{"compound": "bare Pt(111)", "system": "one impact of a neutral 6.8 eV Xe atom, incident at 30° from the normal, on a line that passes 0.85 Å from Pt at the top and 1.93 Å from Pt at the top, slab at 0 K, depths below the host's highest atom, negative above it", "method": "r²SCAN molecular dynamics", "remark": "one trajectory, not a mean", "shortest projectile–atom distance in the 160.5 fs snapshot [Å]": 2.83, "shortest projectile–atom distance in the 196.5 fs snapshot [Å]": 3.25, "shortest projectile–atom distance in the 232.5 fs snapshot [Å]": 3.74, "shortest projectile–atom distance in the 268.5 fs snapshot [Å]": 4.17, "shortest projectile–atom distance in the 304.5 fs snapshot [Å]": 4.63}
{"compound": "pristine Si(100) in the p(2×2) asymmetric-dimer structure", "system": "one impact of a neutral 12 eV H atom, incident along the normal, aimed at a point 0.1 Å from the middle of the widest gap between the top atoms, on a line that passes 2.00 Å from Si 1.4 Å below the top and 0.10 Å from Si 2.7 Å below the top, slab at 0 K, depths below the host's highest atom, negative above it", "method": "r²SCAN molecular dynamics", "remark": "one trajectory, not a mean", "shortest projectile–atom distance in the 0.2 fs snapshot [Å]": 3.05, "shortest projectile–atom distance in the 1.5 fs snapshot [Å]": 2.61, "shortest projectile–atom distance in the 2.8 fs snapshot [Å]": 2.26, "shortest projectile–atom distance in the 4.1 fs snapshot [Å]": 1.65, "shortest projectile–atom distance in the 5.4 fs snapshot [Å]": 1.03, "shortest projectile–atom distance in the 6.4 fs snapshot [Å]": 0.83}
{"compound": "bare monoclinic HfO₂(1̄11) slab", "system": "one impact of a neutral 25 eV Ar atom, incident along the normal, aimed at a point 0.1 Å from the highest Hf atom, on a line that passes 1.69 Å from O at the top and 0.10 Å from Hf 0.9 Å below the top, slab at 0 K, depths below the host's highest atom, negative above it", "method": "r²SCAN molecular dynamics", "remark": "one trajectory, not a mean", "shortest projectile–atom distance in the 39.4 fs snapshot [Å]": 2.17, "shortest projectile–atom distance in the 48.5 fs snapshot [Å]": 2.74, "shortest projectile–atom distance in the 57.3 fs snapshot [Å]": 3.19, "shortest projectile–atom distance in the 66.1 fs snapshot [Å]": 3.85}